| compound | space group | theory | formation energy [eV per atom] |
|---|---|---|---|
| WO3(N2O4) | P-1 | r²SCAN+rVV10 | -1.05 |